crystal  symmetry  case  functional  remark  result
orthorhombic La<sub>4</sub>RuIr  Cmmm  -  HSE06 hybrid DFT  -  density of states within about 0.2 eV of the Fermi level 0.540 states/eV per atom
cubic Ta<sub>2</sub>WIr  Fm-3m  -  LDA+SOC  doubtful  density of states within about 0.2 eV of the Fermi level 0.666 states/eV per atom; mean Fermi velocity 4.168 10⁵ m/s
Co2PdPt5  I4/mmm  -  DFT (PBEsol)  -  density of states within about 0.2 eV of the Fermi level 1.362 states/eV per atom; spin polarisation near the Fermi level -46.48 %; largest spin moment on one atom 1.938 μB
SrCuSi  P-6m2  -  WC  -  density of states within about 0.2 eV of the Fermi level 0.564 states/eV per atom; mean Fermi velocity 5.163 10⁵ m/s; Drude plasma energy (mean over directions) 4.838 eV; Drude plasma energy (in the basal plane) 5.721 eV; Drude plasma energy (along c) 2.186 eV; resistivity times mean free path, ρλ (mean over directions) 13.71 10⁻¹⁶ Ω m²
cubic NbSi  P2<sub>1</sub>3  -  r2SCAN meta-GGA  -  density of states within about 0.2 eV of the Fermi level 0.450 states/eV per atom; energy relative to the Cmcm structure 135.7 meV/atom
hexagonal NbS  P-6m2  biaxially strained by +2% in the (10-10) plane, cell otherwise fixed  rev-vdW-DF2  -  density of states within about 0.2 eV of the Fermi level 0.679 states/eV per atom; mean Fermi velocity 5.357 10⁵ m/s; energy relative to the unstrained cell 17.04 meV/atom; mean in-plane stress, positive in tension 8.107 GPa
tetragonal CaLa<sub>2</sub>Cu  P4/mmm  -  DFT (PBEsol)  -  density of states within about 0.2 eV of the Fermi level 1.300 states/eV per atom; shear modulus (Hill average) 14.76 GPa; Young's modulus (Hill average) 38.21 GPa; elastic constant C11 58.48 GPa; elastic constant C12 25.73 GPa; elastic constant C13 20.43 GPa
tetragonal ZrTiGe  P4/nmm  -  r2SCAN meta-GGA  -  density of states within about 0.2 eV of the Fermi level 0.809 states/eV per atom; Drude plasma energy (mean over directions) 3.725 eV; Drude plasma energy (in the basal plane) 4.325 eV; Drude plasma energy (along c) 2.054 eV; resistivity times mean free path, ρλ (mean over directions) 12.95 10⁻¹⁶ Ω m²; resistivity times mean free path, ρλ (in the basal plane) 9.755 10⁻¹⁶ Ω m²
orthorhombic Ag<sub>2</sub>SnTe<sub>3</sub>  Imm2  -  DFT-LDA  -  density of states within about 0.2 eV of the Fermi level 0.158 states/eV per atom
orthorhombic WCoRu  Imm2  -  WC  -  density of states within about 0.2 eV of the Fermi level 1.302 states/eV per atom; mean Fermi velocity 2.816 10⁵ m/s; spin polarisation near the Fermi level -23.30 %; largest spin moment on one atom 1.087 μB
orthorhombic ordered Sn<sub>0.6</sub>Si<sub>0.4</sub>  Imm2  uniaxially strained by +0.5% along [010]  r2SCAN+D3(BJ)  -  density of states within about 0.2 eV of the Fermi level 0.038 states/eV per atom
rhombohedral Au<sub>2</sub>SnSb  R-3m  -  rMS-RPBEl  -  density of states within about 0.2 eV of the Fermi level 0.455 states/eV per atom; mean Fermi velocity 10.13 10⁵ m/s
rhombohedral CaPd<sub>2</sub>Sb  R-3m  at the lattice parameters of SrPd<sub>2</sub>Sb  DFT (PBEsol)  -  density of states within about 0.2 eV of the Fermi level 0.418 states/eV per atom; mean Fermi velocity 6.488 10⁵ m/s; Drude plasma energy (mean over directions) 4.945 eV; Drude plasma energy (in the basal plane) 5.874 eV; Drude plasma energy (along c) 2.086 eV; resistivity times mean free path, ρλ (mean over directions) 15.37 10⁻¹⁶ Ω m²
rhombohedral Ba<sub>2</sub>AgCu  R3m  under biaxial strain of -3% in the (11-20) plane  r2SCAN+rVV10+SOC  -  density of states within about 0.2 eV of the Fermi level 0.683 states/eV per atom; mean Fermi velocity 3.657 10⁵ m/s; energy relative to the unstrained cell 7.019 meV/atom; mean in-plane stress, positive in tension -1.011 GPa
hexagonal TiIrGe  P-6m2  -  DFT-LDA  -  density of states within about 0.2 eV of the Fermi level 0.672 states/eV per atom; mean Fermi velocity 4.192 10⁵ m/s; Drude plasma energy (mean over directions) 5.030 eV; Drude plasma energy (in the basal plane) 4.349 eV; Drude plasma energy (along c) 6.171 eV; resistivity times mean free path, ρλ (mean over directions) 9.810 10⁻¹⁶ Ω m²
orthorhombic MoPt  Pmma  [010]–[001] shear strain: +3.6%  HISS  -  density of states within about 0.2 eV of the Fermi level 0.333 states/eV per atom; mean Fermi velocity 6.849 10⁵ m/s; energy relative to the unstrained cell 9.090 meV/atom; shear stress 5.445 GPa
cubic BSe  Fm-3m  -  r2SCAN+rVV10  -  density of states within about 0.2 eV of the Fermi level 0.249 states/eV per atom; mean Fermi velocity 15.21 10⁵ m/s; energy relative to the R-3m structure 1153 meV/atom
monoclinic In<sub>4</sub>N<sub>2</sub>PAs  Pm  [010]–[001] shear strain: +6.75%  DFT-LDA  -  density of states within about 0.2 eV of the Fermi level 0.143 states/eV per atom; energy relative to the unstrained cell 8.746 meV/atom; shear stress 1.993 GPa
orthorhombic W<sub>3</sub>Rh<sub>5</sub>  Amm2  -  HSE06 hybrid DFT  doubtful: the average over energy may be far from the value at the Fermi level itself, and can even change the other way  density of states within about 0.2 eV of the Fermi level 0.584 states/eV per atom
cubic VMo  Fd-3m  -  HSE06 hybrid DFT  -  density of states within about 0.2 eV of the Fermi level 0.704 states/eV per atom; mean Fermi velocity 6.277 10⁵ m/s; shear modulus (Hill average) 28.13 GPa; Young's modulus (Hill average) 81.34 GPa; elastic constant C11 400.5 GPa; elastic constant C12 174.8 GPa
hexagonal Zr<sub>2</sub>Se  P6<sub>3</sub>/mmc  -  DFT (PBEsol)  -  density of states within about 0.2 eV of the Fermi level 0.534 states/eV per atom
Hf3ZrN4  Cmmm  -  HISS  -  density of states within about 0.2 eV of the Fermi level 0.213 states/eV per atom
orthorhombic Zr<sub>2</sub>Zn<sub>3</sub>Ga  Pmm2  -  DFT-LDA  -  density of states within about 0.2 eV of the Fermi level 0.534 states/eV per atom
rhombohedral BaPdZnAl  R3m  -  HSE06 hybrid DFT  -  density of states within about 0.2 eV of the Fermi level 0.544 states/eV per atom; mean Fermi velocity 5.915 10⁵ m/s; shear modulus (Hill average) 16.45 GPa; Young's modulus (Hill average) 44.39 GPa; elastic constant C11 118.5 GPa; elastic constant C12 44.22 GPa